La2TiVO6 (P4/mmm) by GGA-PBEsol → magnetic moment 0.14 μB/atom